Simulation summary

r2SCAN+SOC gives Ca at the Nb position (CaNb) in CuAu-type IrNb (substituted fraction x = 1/16) a DOS within ~0.4 eV of E_F of 0.826 states/eV per atom. DFT-PBEsol gives Sc at the Ta position (ScTa) in TaSi2 (P3_112, No. 151) (substituted fraction x = 1/9) a DOS within ~0.4 eV of E_F of 0.276 states/eV per atom. r2SCAN+SOC gives Li at the Pd position (LiPd) (14-fold site) in In3AuPd5 (P6_3/mcm, No. 193) (substituted fraction x = 1/20) a DOS within ~0.4 eV of E_F of 0.347 states/eV per atom. DFT-PBEsol predicts that Sb at the Bi position (SbBi) (site 1 of 2) in BiInNi2 (P-6m2, No. 187) (substituted fraction x = 1/9) has a DOS within ~0.4 eV of E_F of 0.630 states/eV per atom. DFT-HSE06 gives VTi3C2N2 (Cm, No. 8) a DOS within ~0.4 eV of E_F of 0.325 states/eV per atom. DFT-PBEsol gives In2Co2Y3La (Cm, No. 8) a DOS within ~0.4 eV of E_F of 0.780 states/eV per atom and a La2CoIn–Y2CoIn mixing energy (Cmcm endmembers as reference) of -0.721 meV atom⁻¹. DFT-HSE06 gives Fe substituting for V (site 1 of 3) in TiTa2V3C3 (P3m1) (1 in 12) a DOS within ~0.4 eV of E_F of 0.325 states/eV per atom. MS1 predicts that Al6Cu6Ti (C2/m, No. 12) has a DOS within ~0.4 eV of E_F of 0.314 states/eV per atom. DFT-r2SCAN predicts that Pd at the Ru position (PdRu) in RuLaSi2 (P2_1/m, No. 11) (substituted fraction x = 1/8) has a DOS within ~0.4 eV of E_F of 0.375 states/eV per atom. DFT-r2SCAN predicts that Cu13Pd3 (Amm2, No. 38) has a DOS within ~0.4 eV of E_F of 0.291 states/eV per atom. DFT-HSE06 predicts that W at the vanadium position (W_V) (site 3 of 3) in V10Si6C (P-31m, No. 162) (substituted fraction x = 1/20) has a DOS within ~0.4 eV of E_F of 0.487 states/eV per atom. DFT-r2SCAN predicts that a neutral Mo vacancy in V2MoSi (P42/mmc) (32-atom cell) (remark: doubtful: the average over energy may be far from the value at the Fermi level itself, and can even change the other way) has a DOS within ~0.4 eV of E_F of 0.737 states/eV per atom. DFT-r2SCAN predicts that In substituting for Pd (site 2 of 3) in La2Pd4Al3Si (P-4m2) (1 in 16) has a DOS within ~0.4 eV of E_F of 0.571 states/eV per atom. DFT-r2SCAN predicts that Ni3Si2Ge2 (Cm, No. 8) has a DOS within ~0.4 eV of E_F of 0.323 states/eV per atom and a Ni3Si4–Ni3Ge4 mixing energy (R-3m endmembers as reference) of 23.45 meV atom⁻¹. DFT-r2SCAN gives Ta substituting for Hf (15-fold site) in Hf5Ge3 (P63/mcm) (1 in 20) a DOS within ~0.4 eV of E_F of 0.492 states/eV per atom. MS-PBEl gives Ag2K3F7 (Ccce, No. 68) a DOS within ~0.4 eV of E_F of 0.249 states/eV per atom.